Relaxed structures from a DFT study of these cases:
- a C dangling bond (backed by three C, a C on a Si site of the top layer) with added O near the interface of SiO2 on the polar faces of 4H-SiC (model 4)
- a C dangling bond (backed by three C, a C on a Si site of the top layer) near the interface of SiO2 on the polar faces of 4H-SiC (model 4)

They can include metastable forms and reference structures, such as a clean host or a free molecule. Learned potentials proposed many of the starting structures, and made any amorphous part.

A periodic cell (C92H7O63Si118, charge -1), relaxed in r2SCAN:
280
Lattice="11.0972 0 0 -0.4268 11.089 0 -0.2095 -0.4619 25.8273" pbc="T T T"
C 8.883 4.119 0.643
C 10.212 9.213 0.552
C 1.645 0.392 0.708
C 9.736 1.121 0.716
C 6.71 1.915 0.683
C 0.76 3.328 0.709
C 7.176 9.96 0.687
C 4.18 10.664 0.74
C 3.767 2.573 0.827
C 5.919 4.714 0.808
C 2.945 5.532 0.776
C -0.045 6.277 0.759
C 8.044 7.03 0.787
C 5.07 7.735 0.825
C 2.183 8.559 0.763
Si 6.315 0.15 1.257
Si 0.35 1.606 1.345
Si 8.449 2.37 1.298
Si 10.592 4.568 1.342
Si 1.679 6.786 1.305
Si 9.768 7.519 1.309
Si 0.803 9.745 1.311
Si 8.919 10.457 1.26
Si 3.348 0.84 1.377
Si 2.478 3.816 1.356
Si 7.626 5.303 1.372
Si 4.643 6.005 1.364
Si 6.77 8.236 1.386
Si 5.444 3.055 1.515
Si 3.841 8.97 1.515
C 6.349 0.128 3.195
C 0.362 1.598 3.232
C 8.469 2.349 3.209
C 10.601 4.557 3.234
C 1.661 6.79 3.218
C 9.763 7.524 3.215
C 0.794 9.725 3.212
C 8.912 10.461 3.181
C 3.354 0.846 3.264
C 5.476 3.059 3.347
C 2.489 3.812 3.253
C 7.623 5.294 3.26
C 4.655 6.017 3.263
C 6.775 8.255 3.266
C 3.809 8.986 3.347
Si 9.749 1.104 3.843
Si -0.055 6.292 3.849
Si 1.641 0.363 3.869
Si 6.779 1.833 3.889
Si 3.758 2.573 3.914
Si 0.782 3.325 3.872
Si 8.902 4.062 3.875
Si 5.924 4.798 3.914
Si 2.931 5.542 3.868
Si 8.061 7.024 3.876
Si 5.085 7.742 3.918
Si 2.074 8.499 3.885
Si 10.183 9.239 3.852
Si 7.202 9.985 3.85
Si 4.229 10.727 3.898
C 9.75 1.103 5.739
C -0.061 6.285 5.738
C 10.181 9.244 5.742
C 7.2 9.985 5.746
C 1.644 0.367 5.753
C 6.778 1.837 5.774
C 3.773 2.578 5.783
C 0.783 3.321 5.752
C 8.901 4.057 5.758
C 5.923 4.799 5.784
C 2.928 5.544 5.75
C 8.053 7.02 5.761
C 5.074 7.754 5.785
C 2.069 8.504 5.761
C 4.223 10.725 5.776
Si 8.054 0.609 6.409
Si 5.067 1.354 6.422
Si 2.064 2.097 6.402
Si 10.176 2.824 6.398
Si 7.202 3.563 6.415
Si 4.206 4.308 6.399
Si 1.216 5.049 6.379
Si 9.331 5.783 6.389
Si 6.346 6.522 6.415
Si 3.355 7.269 6.394
Si 0.361 8.01 6.389
Si 8.476 8.75 6.389
Si 5.499 9.487 6.41
Si 2.506 10.231 6.396
Si 10.606 10.968 6.388
C -0.059 -0.113 8.28
C 8.052 0.609 8.303
C 5.067 1.351 8.313
C 2.067 2.108 8.282
C 10.172 2.823 8.292
C 7.2 3.562 8.308
C 4.208 4.304 8.274
C 1.214 5.049 8.257
C 9.324 5.781 8.276
C 6.332 6.519 8.296
C 3.354 7.271 8.272
C 0.36 8.012 8.278
C 8.473 8.748 8.28
C 5.499 9.486 8.305
C 2.509 10.235 8.282
Si 1.657 0.388 8.907
Si 9.752 1.099 8.946
Si 3.777 2.589 8.926
Si 0.779 3.336 8.92
Si 8.909 4.061 8.941
Si 5.907 4.787 8.925
Si 2.926 5.536 8.888
Si -0.062 6.272 8.894
Si 8.039 7.014 8.901
Si 5.056 7.76 8.926
Si 2.077 8.507 8.898
Si 10.18 9.255 8.904
Si 7.207 9.978 8.944
Si 4.214 10.712 8.946
Si 6.776 1.84 8.952
C 2.926 5.532 10.734
C 1.669 0.404 10.775
C 9.749 1.094 10.847
C 6.779 1.837 10.843
C 3.771 2.593 10.797
C 0.765 3.344 10.79
C 8.908 4.068 10.839
C 5.897 4.775 10.806
C -0.062 6.276 10.761
C 8.03 7.011 10.766
C 5.053 7.758 10.813
C 2.075 8.51 10.766
C 10.187 9.263 10.778
C 7.212 9.976 10.842
C 4.218 10.703 10.845
Si 9.755 7.519 11.339
Si 0.372 1.624 11.422
Si 7.594 5.284 11.43
Si 4.606 6.017 11.404
Si 1.657 6.765 11.361
Si 6.77 8.248 11.438
Si 0.813 9.771 11.377
Si 6.358 0.111 11.491
Si 3.382 0.888 11.453
Si 8.487 2.347 11.495
Si 5.458 3.042 11.467
Si 2.471 3.828 11.464
Si 10.613 4.588 11.51
Si 3.756 8.969 11.48
Si 8.916 10.451 11.523
C 2.381 3.898 13.247
C 1.662 6.789 13.191
C 9.732 7.536 13.153
C 0.847 9.848 13.218
C 0.372 1.641 13.275
C 7.531 5.274 13.309
C 4.575 6.006 13.27
C 6.772 8.237 13.329
C 6.372 0.097 13.396
C 3.474 0.942 13.371
C 8.502 2.358 13.412
C 5.401 2.947 13.387
C 3.741 8.935 13.438
C 10.571 4.644 13.508
C 8.927 10.425 13.547
Si 8.088 7.01 13.826
Si 1.697 0.463 13.896
Si 5.778 4.747 13.92
Si 2.857 5.499 13.853
Si -0.016 6.506 13.935
Si 5.08 7.676 13.928
Si 1.884 8.464 13.939
Si 10.35 9.129 13.946
Si 9.813 1.118 14.005
Si 6.813 1.828 14.022
Si 0.824 3.363 13.952
Si 8.835 4.131 14.03
Si 4.221 10.664 13.977
C 4.133 2.228 14.054
Si 7.157 9.923 14.076
C 0.365 8.043 15.167
O 3.979 2.363 15.251
O 8.42 6.977 15.441
O 1.501 0.493 15.536
O 5.646 4.906 15.546
O 2.787 5.53 15.499
O 10.06 1.21 15.641
O 0.813 3.086 15.609
O 5.357 7.508 15.551
O 4.254 10.532 15.614
O 6.999 1.887 15.651
O 8.57 4.347 15.664
O 6.803 9.853 15.714
Si 0.469 1.594 16.171
H 0.349 8.101 16.248
Si 8.43 5.745 16.499
Si 5.589 6.213 16.517
Si 5.466 10.168 16.622
Si 2.886 5.498 17.097
Si 6.742 1.824 17.237
O 7.025 6.038 17.314
O 9.758 5.746 17.416
O 4.287 6.275 17.488
O 6.194 0.353 17.565
O 5.626 2.907 17.634
O 1.432 6.088 17.558
O 0.555 1.503 17.767
O 4.918 9.153 17.791
O 3.203 4.106 17.871
O 8.05 1.938 18.214
Si -0.04 6.211 18.234
Si 4.48 3.443 18.625
O -0.362 7.771 18.578
O 10.505 10.399 19.136
Si 0.245 0.897 19.22
Si 4.589 9.611 19.32
O 3.929 -0.284 19.447
O 3.779 2.274 19.453
O 0.023 5.255 19.567
Si -0.018 8.965 19.609
O 5.346 4.342 19.697
O 10.128 1.786 19.844
Si 8.506 1.96 19.777
O 1.585 9.008 19.753
O 5.947 10.023 20.038
O 1.599 0.949 20.112
Si 3.218 0.97 20.166
O 2.248 6.471 20.245
O 4.033 8.366 20.209
O 7.9 3.377 20.343
Si 2.528 8.025 20.625
O 7.97 0.77 20.762
Si 6.426 3.896 20.831
Si 1.074 5.462 20.758
O 8.248 9.273 20.939
O 10.581 8.508 21.088
Si 7.07 10.356 21.101
O 1.796 4.158 21.403
O 5.812 2.603 21.585
O 3.658 1.083 21.739
O 8.587 6.752 21.723
Si 9.16 8.265 21.794
O 6.556 5.138 21.863
O 0.389 6.184 22.041
O 2.141 8.22 22.206
Si 4.576 2.165 22.502
O 6.566 10.079 22.622
Si 7.496 6.104 22.739
O 3.786 3.513 22.939
Si 2.443 4.373 22.893
Si 1.389 7.029 23.029
O 2.613 5.954 23.299
O 6.639 7.375 23.368
O 9.19 8.566 23.403
Si 6.253 8.942 23.737
O 5.204 1.547 23.875
O 8.241 5.175 23.886
O 7.654 2.55 24.047
O 4.644 9.031 23.951
O 2.972 -0.345 24.141
O 0.998 1.434 24.109
O 10.123 3.254 24.091
O 1.476 3.928 24.085
O -0.019 10.064 24.074
O 0.334 7.472 24.179
Si 10.375 8.683 24.515
Si 8.653 3.732 24.577
Si 1.475 0.006 24.681
Si 0.475 2.848 24.692
Si 6.269 2.277 24.856
Si 3.469 9.626 24.876
O 7.045 9.45 25.06
O 5.74 3.838 25.215
O 2.456 8.329 25.2
H 9.534 0.669 25.444
H 2.772 5.08 25.513
H -0.259 5.799 25.491
H 7.794 6.571 25.524
H 3.623 2.123 25.56
H 4.803 7.279 25.56

A periodic cell (C92H7O63Si118, net moment 1 μB), relaxed in r2SCAN:
280
Lattice="11.0972 0 0 -0.4268 11.089 0 -0.2095 -0.4619 25.8273" pbc="T T T"
C 8.883 4.119 0.644
C 10.211 9.213 0.554
C 1.644 0.392 0.709
C 9.736 1.121 0.717
C 6.711 1.916 0.687
C 0.76 3.327 0.71
C 7.175 9.961 0.686
C 4.179 10.665 0.741
C 3.767 2.573 0.828
C 5.92 4.714 0.809
C 2.945 5.533 0.777
C -0.045 6.278 0.76
C 8.044 7.031 0.788
C 5.07 7.735 0.825
C 2.182 8.56 0.763
Si 6.314 0.151 1.255
Si 0.349 1.606 1.343
Si 8.449 2.37 1.296
Si 10.592 4.568 1.34
Si 1.678 6.787 1.303
Si 9.768 7.519 1.307
Si 0.803 9.746 1.308
Si 8.919 10.457 1.257
Si 3.348 0.84 1.375
Si 2.478 3.816 1.354
Si 7.626 5.303 1.371
Si 4.643 6.005 1.361
Si 6.769 8.237 1.382
Si 5.444 3.055 1.515
Si 3.841 8.97 1.513
C 6.349 0.128 3.196
C 0.363 1.598 3.233
C 8.47 2.349 3.212
C 10.601 4.558 3.235
C 1.662 6.79 3.219
C 9.763 7.525 3.217
C 0.795 9.726 3.213
C 8.912 10.461 3.182
C 3.354 0.846 3.265
C 5.476 3.059 3.349
C 2.49 3.813 3.254
C 7.623 5.294 3.262
C 4.655 6.017 3.264
C 6.776 8.256 3.266
C 3.81 8.986 3.348
Si 9.75 1.103 3.839
Si -0.054 6.292 3.845
Si 10.184 9.239 3.848
Si 7.203 9.985 3.847
Si 1.641 0.363 3.865
Si 6.779 1.832 3.885
Si 3.759 2.574 3.91
Si 0.782 3.325 3.867
Si 8.902 4.062 3.871
Si 5.924 4.798 3.91
Si 2.931 5.542 3.863
Si 8.061 7.024 3.872
Si 5.086 7.742 3.913
Si 2.075 8.499 3.881
Si 4.229 10.727 3.895
C 9.751 1.102 5.74
C -0.06 6.285 5.739
C 10.183 9.244 5.743
C 7.201 9.984 5.747
C 1.645 0.367 5.755
C 6.778 1.837 5.777
C 3.774 2.579 5.785
C 0.784 3.321 5.754
C 8.902 4.057 5.759
C 5.924 4.799 5.785
C 2.929 5.544 5.752
C 8.054 7.02 5.762
C 5.075 7.754 5.786
C 2.071 8.505 5.763
C 4.224 10.726 5.778
Si 8.055 0.609 6.403
Si 5.068 1.354 6.418
Si 2.065 2.096 6.396
Si 10.177 2.824 6.391
Si 7.203 3.563 6.41
Si 4.208 4.308 6.393
Si 1.217 5.05 6.372
Si 9.332 5.783 6.383
Si 6.347 6.522 6.411
Si 3.357 7.27 6.388
Si 0.363 8.01 6.383
Si 8.477 8.749 6.384
Si 5.501 9.487 6.405
Si 2.507 10.232 6.391
Si 10.608 10.968 6.383
C -0.056 -0.113 8.282
C 8.054 0.608 8.303
C 5.068 1.352 8.318
C 2.068 2.108 8.285
C 10.173 2.822 8.293
C 7.201 3.562 8.308
C 4.21 4.305 8.276
C 1.216 5.05 8.256
C 9.326 5.781 8.277
C 6.334 6.519 8.298
C 3.356 7.273 8.273
C 0.363 8.012 8.278
C 8.476 8.747 8.281
C 5.501 9.486 8.306
C 2.511 10.236 8.284
Si 1.659 0.386 8.902
Si 9.754 1.098 8.939
Si 6.779 1.839 8.944
Si 3.778 2.59 8.915
Si 0.777 3.337 8.905
Si 8.909 4.061 8.933
Si 5.91 4.787 8.919
Si 2.927 5.54 8.873
Si -0.062 6.274 8.885
Si 8.041 7.014 8.896
Si 5.059 7.761 8.921
Si 2.079 8.508 8.892
Si 10.182 9.254 8.899
Si 7.21 9.976 8.937
Si 4.217 10.71 8.939
C 2.927 5.538 10.732
C 1.674 0.404 10.78
C 9.753 1.093 10.848
C 6.783 1.834 10.841
C 3.774 2.592 10.809
C 0.762 3.347 10.789
C 8.907 4.066 10.838
C 5.899 4.773 10.81
C -0.061 6.277 10.76
C 8.033 7.009 10.766
C 5.056 7.757 10.817
C 2.079 8.511 10.768
C 10.191 9.262 10.779
C 7.216 9.973 10.84
C 4.223 10.701 10.844
Si 9.755 7.52 11.336
Si 3.389 0.876 11.447
Si 0.373 1.619 11.42
Si 2.472 3.833 11.393
Si 7.598 5.284 11.426
Si 4.613 6.018 11.402
Si 1.654 6.772 11.351
Si 6.775 8.246 11.435
Si 0.815 9.77 11.375
Si 6.365 0.107 11.484
Si 8.491 2.344 11.491
Si 5.474 3.038 11.46
Si 10.604 4.593 11.494
Si 3.761 8.968 11.479
Si 8.919 10.447 11.518
C 2.289 3.989 13.221
C 1.662 6.78 13.19
C 9.737 7.533 13.153
C 0.853 9.846 13.22
C 0.375 1.635 13.28
C 7.536 5.27 13.308
C 4.586 6.003 13.276
C 6.78 8.233 13.328
C 6.381 0.092 13.39
C 3.486 0.946 13.369
C 8.506 2.352 13.415
C 5.402 2.938 13.384
C 3.746 8.935 13.449
C 10.573 4.648 13.502
C 8.931 10.418 13.547
Si 8.094 7.008 13.83
Si 1.701 0.456 13.906
Si 5.794 4.746 13.932
Si 2.883 5.571 13.895
Si -0.018 6.51 13.943
Si 5.096 7.68 13.937
Si 1.89 8.469 13.947
Si 10.352 9.127 13.947
Si 9.81 1.103 14.012
Si 6.821 1.814 14.024
C 4.139 2.23 14.016
Si 0.752 3.341 13.988
Si 8.83 4.124 14.033
Si 4.239 10.663 13.981
Si 7.162 9.917 14.078
O 3.788 2.555 15.131
C 0.371 8.04 15.168
O 8.432 6.968 15.44
O 1.51 0.491 15.543
O 2.8 5.527 15.52
O 10.062 1.191 15.646
O 6.977 1.89 15.65
O 0.796 3.074 15.624
O 5.656 4.901 15.552
O 5.367 7.498 15.556
O 4.268 10.581 15.618
O 8.578 4.341 15.662
O 6.797 9.846 15.71
Si 0.465 1.572 16.194
H 0.356 8.098 16.25
Si 8.445 5.74 16.506
Si 5.602 6.208 16.531
Si 5.471 10.175 16.632
Si 2.892 5.507 17.13
Si 6.74 1.831 17.247
O 7.039 6.032 17.317
O 9.778 5.736 17.407
O 4.3 6.276 17.498
O 6.231 0.346 17.576
O 5.578 2.88 17.603
O 1.436 6.101 17.559
O 0.559 1.49 17.781
O 4.903 9.159 17.783
O 3.198 4.109 17.886
O 8.042 1.981 18.217
Si -0.035 6.212 18.248
Si 4.474 3.431 18.637
O -0.369 7.769 18.579
O 10.499 10.393 19.142
Si 0.242 0.887 19.241
Si 4.583 9.605 19.324
O 3.928 -0.285 19.447
O 3.765 2.269 19.463
O 0.029 5.247 19.568
Si -0.022 8.959 19.619
O 5.367 4.324 19.684
O 10.124 1.786 19.843
Si 8.503 1.967 19.787
O 1.581 9.001 19.752
O 5.948 10.009 20.029
O 1.595 0.939 20.128
Si 3.215 0.961 20.181
O 2.245 6.465 20.241
O 4.027 8.356 20.201
O 7.908 3.381 20.365
Si 2.524 8.019 20.627
O 7.959 0.766 20.746
Si 6.429 3.893 20.844
Si 1.076 5.455 20.767
O 8.251 9.273 20.938
O 10.579 8.498 21.094
Si 7.068 10.35 21.097
O 1.802 4.152 21.407
O 5.806 2.599 21.586
O 3.661 1.073 21.748
O 8.579 6.749 21.724
Si 9.155 8.26 21.799
O 6.544 5.14 21.867
O 0.39 6.178 22.045
O 2.14 8.216 22.206
Si 4.576 2.158 22.512
O 6.562 10.079 22.617
Si 7.489 6.104 22.743
O 3.786 3.505 22.947
Si 2.446 4.371 22.9
Si 1.39 7.025 23.034
O 2.616 5.953 23.3
O 6.636 7.377 23.371
O 9.187 8.562 23.406
Si 6.251 8.944 23.736
O 5.206 1.541 23.882
O 8.235 5.175 23.888
O 7.655 2.547 24.049
O 4.643 9.033 23.951
O 2.97 -0.344 24.142
O 0.996 1.435 24.108
O 10.122 3.257 24.093
O 1.476 3.93 24.09
O -0.021 10.063 24.075
O 0.334 7.47 24.182
Si 10.374 8.682 24.515
Si 8.652 3.732 24.577
Si 1.473 0.006 24.679
Si 0.474 2.848 24.692
Si 6.271 2.276 24.858
Si 3.468 9.627 24.875
O 7.044 9.456 25.058
O 5.74 3.836 25.217
O 2.456 8.329 25.202
H 9.532 0.669 25.444
H 2.771 5.082 25.514
H -0.259 5.799 25.493
H 7.794 6.57 25.525
H 3.624 2.123 25.562
H 4.803 7.28 25.56

A periodic cell (C92H7O63Si118, charge +1), relaxed in r2SCAN:
280
Lattice="11.0972 0 0 -0.4268 11.089 0 -0.2095 -0.4619 25.8273" pbc="T T T"
C 8.886 4.118 0.646
C 10.214 9.212 0.559
C 1.647 0.391 0.714
C 9.74 1.12 0.722
C 6.714 1.914 0.69
C 0.763 3.326 0.716
C 7.178 9.959 0.685
C 4.182 10.663 0.746
C 3.77 2.572 0.834
C 5.923 4.712 0.814
C 2.949 5.531 0.784
C -0.041 6.276 0.766
C 8.048 7.028 0.792
C 5.073 7.733 0.83
C 2.185 8.558 0.769
Si 6.318 0.148 1.255
Si 0.353 1.605 1.345
Si 8.453 2.369 1.296
Si 10.595 4.566 1.342
Si 1.682 6.785 1.306
Si 9.772 7.518 1.31
Si 0.806 9.745 1.311
Si 8.922 10.456 1.257
Si 3.351 0.838 1.377
Si 2.48 3.814 1.357
Si 7.63 5.301 1.372
Si 4.647 6.003 1.364
Si 6.773 8.235 1.382
Si 5.448 3.053 1.517
Si 3.845 8.969 1.515
C 6.354 0.125 3.2
C 0.368 1.596 3.239
C 8.475 2.346 3.216
C 10.606 4.555 3.241
C 1.666 6.788 3.226
C 9.768 7.522 3.223
C 0.8 9.723 3.22
C 8.916 10.459 3.187
C 3.359 0.844 3.272
C 2.494 3.81 3.261
C 7.628 5.291 3.267
C 4.66 6.014 3.27
C 6.78 8.253 3.27
C 5.481 3.057 3.355
C 3.815 8.983 3.353
Si 9.755 1.101 3.84
Si -0.049 6.289 3.847
Si 10.188 9.237 3.849
Si 7.208 9.982 3.846
Si 1.647 0.361 3.866
Si 6.784 1.829 3.885
Si 3.763 2.571 3.911
Si 0.787 3.322 3.869
Si 8.908 4.059 3.872
Si 5.929 4.795 3.911
Si 2.936 5.54 3.865
Si 8.066 7.022 3.873
Si 5.09 7.739 3.914
Si 2.08 8.496 3.883
Si 4.234 10.724 3.894
C 9.758 1.1 5.748
C -0.054 6.282 5.747
C 10.189 9.242 5.749
C 1.651 0.365 5.763
C 6.785 1.833 5.782
C 3.78 2.576 5.793
C 0.79 3.319 5.762
C 8.909 4.053 5.767
C 5.929 4.795 5.793
C 2.934 5.541 5.76
C 8.059 7.016 5.768
C 5.08 7.75 5.794
C 2.077 8.501 5.771
C 7.208 9.98 5.752
C 4.23 10.722 5.784
Si 8.063 0.605 6.401
Si 5.075 1.351 6.414
Si 2.07 2.094 6.397
Si 10.185 2.822 6.396
Si 7.209 3.56 6.408
Si 4.213 4.306 6.394
Si 1.222 5.047 6.376
Si 9.338 5.78 6.384
Si 6.353 6.518 6.411
Si 3.362 7.265 6.393
Si 0.368 8.007 6.385
Si 8.484 8.745 6.384
Si 5.508 9.482 6.403
Si 2.513 10.228 6.391
Si 10.614 10.965 6.384
C -0.048 -0.116 8.29
C 8.065 0.602 8.307
C 5.076 1.348 8.323
C 2.074 2.107 8.296
C 10.185 2.821 8.309
C 7.209 3.558 8.314
C 4.214 4.303 8.286
C 1.222 5.048 8.269
C 9.331 5.777 8.283
C 6.34 6.514 8.306
C 3.361 7.265 8.289
C 0.369 8.01 8.285
C 8.485 8.741 8.286
C 5.51 9.479 8.31
C 2.518 10.233 8.29
Si 1.665 0.383 8.899
Si 9.764 1.095 8.94
Si 6.792 1.833 8.932
Si 3.785 2.587 8.905
Si 0.789 3.34 8.918
Si 8.916 4.059 8.934
Si 5.917 4.784 8.914
Si 2.929 5.533 8.885
Si -0.059 6.274 8.886
Si 8.048 7.01 8.897
Si 5.065 7.755 8.922
Si 2.084 8.505 8.895
Si 10.19 9.251 8.901
Si 7.22 9.969 8.933
Si 4.227 10.702 8.928
C 1.681 0.403 10.792
C 6.802 1.822 10.84
C 3.791 2.582 10.814
C 0.782 3.354 10.826
C 8.913 4.063 10.846
C 5.904 4.769 10.82
C 2.925 5.524 10.763
C -0.06 6.279 10.765
C 8.038 7.004 10.772
C 5.061 7.75 10.824
C 2.084 8.51 10.778
C 10.2 9.261 10.787
C 7.227 9.963 10.841
C 4.238 10.688 10.845
C 9.765 1.09 10.855
Si 9.757 7.521 11.342
Si 3.406 0.854 11.399
Si 0.376 1.623 11.429
Si 5.504 3.026 11.41
Si 2.495 3.816 11.428
Si 7.605 5.283 11.433
Si 4.614 6.017 11.41
Si 1.65 6.775 11.353
Si 6.782 8.239 11.438
Si 0.82 9.767 11.386
Si 6.383 0.092 11.476
Si 8.507 2.34 11.493
Si 10.603 4.603 11.497
Si 3.768 8.958 11.483
Si 8.928 10.443 11.519
C 1.643 6.799 13.191
C 9.732 7.542 13.161
C 0.863 9.869 13.238
C 0.375 1.653 13.29
C 7.52 5.262 13.318
C 4.57 6.001 13.283
C 6.781 8.223 13.331
C 6.404 0.073 13.381
C 3.531 0.964 13.371
C 8.512 2.348 13.421
C 5.41 2.896 13.389
C 2.357 3.923 13.363
C 10.553 4.669 13.502
C 3.75 8.94 13.462
C 8.937 10.415 13.551
C 4.092 2.298 13.697
Si 8.092 7.003 13.842
Si 1.7 0.486 13.911
Si 5.777 4.753 13.94
Si 2.855 5.632 13.91
Si 5.101 7.676 13.947
Si 9.815 1.093 14.022
Si 6.848 1.771 14.026
Si 0.685 3.368 14.007
Si 8.816 4.124 14.041
Si -0.032 6.527 13.957
Si 1.887 8.483 13.963
Si 10.352 9.135 13.957
Si 4.282 10.657 13.984
Si 7.176 9.897 14.082
O 3.263 3.121 14.306
C 0.368 8.051 15.18
O 8.435 6.953 15.449
O 1.568 0.567 15.549
O 2.783 5.581 15.53
O 6.967 1.88 15.645
O 0.742 3.102 15.639
O 5.615 4.87 15.56
O 5.375 7.473 15.559
O 4.292 10.626 15.619
O 10.08 1.159 15.653
O 8.568 4.328 15.666
O 6.794 9.824 15.704
Si 0.464 1.588 16.215
H 0.347 8.108 16.262
Si 8.444 5.725 16.518
Si 5.59 6.187 16.544
Si 5.482 10.17 16.643
Si 2.878 5.522 17.146
Si 6.74 1.824 17.253
O 7.029 6.003 17.314
O 9.774 5.719 17.414
O 4.292 6.28 17.511
O 6.288 0.324 17.585
O 5.513 2.817 17.558
O 1.421 6.096 17.574
O 0.566 1.491 17.795
O 3.2 4.098 17.844
O 4.878 9.162 17.774
O 8.029 2.031 18.218
Si -0.05 6.205 18.27
Si 4.458 3.412 18.628
O -0.388 7.764 18.58
O 10.49 10.388 19.133
Si 0.235 0.877 19.254
Si 4.574 9.598 19.329
O 3.936 -0.275 19.451
O 3.723 2.278 19.466
O 5.388 4.298 19.641
O 0.013 5.239 19.585
Si -0.032 8.955 19.62
O 1.573 8.997 19.741
O 10.114 1.78 19.84
Si 8.496 1.975 19.793
O 5.953 9.975 20.02
O 1.586 0.92 20.142
Si 3.206 0.958 20.194
O 2.227 6.459 20.241
O 4.012 8.347 20.193
O 7.914 3.386 20.383
Si 2.509 8.014 20.626
O 7.933 0.763 20.723
Si 6.427 3.894 20.839
Si 1.063 5.45 20.783
O 8.262 9.286 20.943
O 10.579 8.492 21.095
Si 7.062 10.343 21.093
O 1.795 4.149 21.418
O 5.795 2.603 21.574
O 8.569 6.753 21.718
O 3.658 1.075 21.755
Si 9.153 8.26 21.803
O 6.529 5.15 21.851
O 0.381 6.177 22.058
O 2.13 8.215 22.204
Si 4.575 2.162 22.516
O 6.555 10.077 22.612
Si 7.48 6.105 22.737
O 3.789 3.51 22.949
Si 2.446 4.372 22.908
Si 1.387 7.026 23.042
O 2.615 5.955 23.301
O 6.631 7.377 23.371
O 9.188 8.557 23.41
Si 6.248 8.944 23.736
O 5.211 1.542 23.881
O 8.225 5.17 23.879
O 4.641 9.033 23.953
O 2.97 -0.344 24.147
O 0.996 1.435 24.113
O 7.659 2.544 24.05
O 10.126 3.264 24.095
O 1.483 3.931 24.104
O -0.023 10.064 24.08
O 0.336 7.472 24.192
Si 10.374 8.682 24.519
Si 8.653 3.733 24.574
Si 1.473 0.006 24.682
Si 0.475 2.85 24.695
Si 6.275 2.274 24.86
Si 3.468 9.627 24.878
O 7.044 9.457 25.058
O 5.744 3.834 25.223
O 2.459 8.327 25.208
H 9.538 0.668 25.449
H 2.776 5.079 25.52
H -0.254 5.798 25.498
H 7.8 6.565 25.528
H 3.627 2.122 25.567
H 4.804 7.277 25.564
